DFT results

formula	system	theory	remark	result
a shorted capacitor of polar (Pca21) Hf0.5Zr0.5O2 (111) between Ir(111) electrodes	6 cation planes thick, ordered alloy, fcc Ir strained to fit the film, abrupt single-domain model, polarization counted from cubic fluorite, polarized from bottom to top, with one O vacancy just under cation plane 2 from the bottom (by its place in the cubic fluorite), on a site that is fourfold in the bulk, one per 45 Å², neutral cell	r²SCAN+rVV10	not checked against measurements	distance from the emptied site to the nearest Zr (after relaxation) 2.28 Å; distance from the emptied site to the nearest O (after relaxation) 1.82 Å; distance from the emptied site to the nearest Hf (after relaxation) 2.06 Å
orthorhombic (Pca2_1) ZrO2(111) ferroelectric capacitor with Ru(0001) electrodes at zero bias	6 cation planes thick, hcp Ru strained to fit the film, abrupt single-domain model, polarization counted from cubic fluorite, polarized from bottom to top, with one O vacancy just above cation plane 5 from the bottom (by its place in the cubic fluorite), on a site that is fourfold in the bulk, one per 46 Å², neutral cell	r²SCAN+rVV10	not checked against measurements	distance from the emptied site to the nearest Zr (after relaxation) 2.29 Å; distance from the emptied site to the nearest O (after relaxation) 2.24 Å